When a 2D sheet of HfZrVSe₆ (P3m1, no. 156) (1 layer thick) is calculated with PBE+D3(BJ), the E_form is -0.76 eV per atom.

We ran MACE-MPA-0 (machine-learned potential) on ScBS₂O (Cc, no. 9) and found that its E_form is -1.75 eV per atom.

We ran PBEsol on Hf2Te2H3F (Fmmm) and found that its E_form is -0.63 eV per atom.

When Ba₂CdAs₂ (Cmc2₁, no. 36) is calculated with LDA (remark: doubtful: it includes the strain energy of another functional's geometry), the E_form is -0.96 eV per atom.

When BaPt₂S₃ (P4₁2₁2, no. 92) is calculated with PBEsol (remark: doubtful: it includes the strain energy of another functional's geometry), the E_form is -1.06 eV per atom.

We ran MACE-MPA-0 (machine-learned potential) on a 2D sheet of ordered InSbTe₁.₅Se₁.₅ and found that its E_form is -0.30 eV per atom.

When ordered In₀.₄Al₀.₆P₀.₄As₀.₆ (R3m, no. 160) is calculated with SevenNet-l3i5 (machine-learned potential), the E_form is -0.40 eV per atom.

When Sn₃GeSi₈ (C2, no. 5) is calculated with r2SCAN, the E_form is 0.12 eV per atom.